When Mg<sub>2</sub>SSe (P-4m2) is calculated with PET-OMat-S (machine-learned potential), the mean atomic volume is 25 Å³ per atom. We ran MACE-MPA-0 (machine-learned potential) on Sc<sub>2</sub>FeAlO<sub>6</sub> (C2/m) and found that its min. optical phonon freq. at Γ (imag. as negative) is -259.9 cm⁻¹.